Task: estimate the HSE06 (partly with r2SCAN force constants) + T-matrix and Boltzmann transport result for the Cr interstitial (Cr$_\text{i}$) in zinc-blende BP (charge state 0, 1×10²⁰ defects per cm³) (remark: the same calculation in r2SCAN missed its lab check; from a small supercell, whose images affect the defect strongly).
Answer: relative lowering of the 300 K lattice thermal conductivity 65 % and increase in inverse thermal conductivity at 300 K 3.5 m K/kW

Task: estimate the transition-state theory on rev-vdW-DF2//r2SCAN+rVV10 result for HfCl4 adsorbed on a full inhibitor layer of bis(dimethylamino)dimethylsilane (bound by SiMe2(NMe2)2 → SiC4H12N* + C2H6N*; 1.3 per nm²) on bare W(110) (1.48 nm² cell, gas at 10 Pa) (remark: not checked against measurements; it binds more strongly between the inhibitors; rates may be too high at low temperature; with estimated vibrations).
Answer: log10(θ) at adsorption-desorption equilibrium for the intact molecule, 250 °C, reactions ignored -10.0

Task: estimate the hybrid DFT (HSE06) result for H_i in amorphous InGaZnO$_{4}$ with a low mass density of 5.24 g/cm³ (sample-averaged, E$_{F}$ = CBM, ½H$_{2}$ reference) (remark: a learned potential made the glass; the activation energy is too high, to judge by measurements).
Answer: sum of the lowest formation energy and the long-range migration barrier, charge +1 0.39 eV

Q: What does PBE0-D3(BJ)//ωB97X-D3(BJ) give for the gas-phase reaction HfCpCl3 + Si(OOH)(OSiH3)3 → Hf(OOSi(OSiH3)3)Cl3 + CpH (second reactant: a molecular model of a hydroperoxide; surface modeled: silica) (remark: not checked against measurements; the new group bends back onto the metal, which a surface may not allow)?
A: The reaction enthalpy ΔH$_{r}$ (298 K) is -6.0 kJ/mol.

Q: What does DFT (r2SCAN) give for substitutional As on the N site at the (10$\bar{1}$0) IDB* in InN (P6$_{3}$mc) (charge state 0) (remark: not checked against measurements)?
A: The segregation energy at the site closest to the fault plane (negative = bound) is 0.106 eV and the ΔE$_{seg}$ (most favorable site near the fault, negative = segregation favored) is -0.012 eV.

Task: estimate the CCSD(T) with measured sublimation enthalpies result for the gas-to-solid reaction forming one Ru(s) from RuF5(g) and 5/6 (CH3)2NNH2(g), with 5/3 HCN(g) and 5 HF(g) as by-products.
Answer: reaction enthalpy ΔH at T = 298 K -4.58 eV

Q: What does RPBE//rev-vdW-DF2 give for the elementary step CH$_{3}$CH(CH$_{2}$)OH* + * → CH$_{2}$CH(CH$_{2}$)OH* + H* on Ir(111) (remark: not checked against measurements)?
A: The energy change of the surface reaction, each species adsorbed on its own is 0.03 eV.

Q: What does transition-state theory on r2SCAN+rVV10 give for the reaction H* + H* → H2(g) (recombinative desorption) at neighbouring atoms of two dimers in one row (Si-H and Sn-H) on otherwise uncovered silicon (001) surface with 2×1 periodicity (2.36 nm² supercell) (remark: this method missed its lab check on barriers; a state with two lone dangling bonds may have a lower, spin-polarized form)?
A: The log10(k/s⁻¹) at 400 °C is 2.2, the log10(k/s⁻¹) at 600 °C is 4.8, the log10(k/s⁻¹) at 800 °C is 6.4 and the log10(k/s⁻¹) at 1000 °C is 7.4.

Q: What does HSE06 ΔSCF on r2SCAN geometries give for the Hf-H pair (Hf$_\text{Al}$–H$_\text{i}$) in α-Al$_{2}$O$_{3}$ (charge 0, atom: Hf with 1 H at 1.73 Å and 6 O at 2.01 to 2.18 Å, part of the defect) (remark: such values missed their lab check, which had only other elements; the frozen core may make Hf's shifts 10 to 20% too large)?
A: The Hf 4f core-level shift with respect to Hf_Al in the +1 charge state is -1.62 eV.

Q: What does RPBE give for a substitutional Ti dopant (TiAg) in 3C-Ag?
A: The local magnetic moment on the solute atom is 1.3 Bohr magnetons and the total magnetization change on defect formation is 1.8 Bohr magnetons.

Task: estimate the hybrid DFT (HSE06) result for an O vacancy near the interface of amorphous Al2O3 on β-Ga2O3(-201) (3.1 Å into the β-Ga2O3 from interface 2, at a site bonded to 3 Ga) (remark: one site in one model).
Answer: total spin moment in charge state +2 0.00 Bohr magnetons and nearest Ga–Ga spacing across the vacancy for q = +2 3.38 angstrom

Q: What does RPBE on rescaled r2SCAN geometries (VASP) give for Ag_Al at the (111) intrinsic stacking fault in Al (Fm$\bar{3}$m) (remark: not checked against measurements)?
A: The segregation energy at the site closest to the fault plane (negative = bound) is 0.012 eV and the ΔE$_{seg}$ (most favorable site near the fault, negative = segregation favored) is -0.023 eV.

Q: What does HSE06 on r2SCAN+rVV10 geometries give for N in place of O at the 180° domain wall on (010) in polar orthorhombic (Pca21) HfO2 (with the tetragonal pattern kept and the polar layers in register, charge -1, defect at (0.25, 0.75, 0.25) of the non-polar parent's cell, 3-fold O site, one defect per 53 Å² of wall, wall moving with oxygen staying in its cation tetrahedron) (remark: not checked against measurements; uncorrected for its images' field, which can attract the wall)?
A: The ΔE$_{barrier}$ for the DW to pass the defect, overall, easier direction is 0.425 eV and the highest overall energy barrier for domain-wall motion past the defect in the harder direction is 0.427 eV.

Q: What does RPBE//r2SCAN+rVV10 give for H2O adsorbed on a full inhibitor layer of butylphosphonic acid (bound by BuPO3H2 → PC4H10O3* + ½ H2; 5.9 per nm²) on clean (110) facet of Mo (surface cell area 1.54 nm²) (remark: r2SCAN+rVV10 missed its lab check on layers' densities and losses; includes a rearrangement of the surface)?
A: The molecular adsorption energy (negative if bound) is 0.13 eV.

Q: What does DFT-PBEsol give for Pca2₁ HfO$_{2}$ ((001)-oriented film, -1% biaxial strain) (remark: not checked against measurements)?
A: The lattice parameter a is 5.176 angstrom, the unit-cell edge b is 4.968 angstrom and the c lattice parameter is 5.075 angstrom.

Q: What does RPBE give for a substitutional Au dopant (AuNb) in bcc Nb (remark: the same calculation in PBEsol missed its lab check)?
A: The principal value of the isotropic elastic dipole tensor, P (positive = expansive) is -1.5 eV.